According to rSCAN, B2NP in P-6m2 (at 6 GPa) has a me* of 0.11 m₀.

According to r2SCAN+D4, BaBiO2Cl in Cmcm, No. 63 has a me* of 0.84 m₀.

At the DFT-r2SCAN level, SnGeSi2O8 in Pm shows a me* of 0.36 m₀.

At the PBE+D3(BJ) level, bismuth bromide in P-31m, No. 162 shows a me* of 0.50 m₀.